Calculated properties

1. cubic Ba4CaSn3O12 in Im-3m, neutral O vacancy defect (Vac_{O}) (next to 1 Ca and 1 Sn), 40-atom cell: PBEsol mean radial displacement of the defect's first coordination shell (positive outward) 0.077 Å, greatest distance moved by any host atom 0.261 Å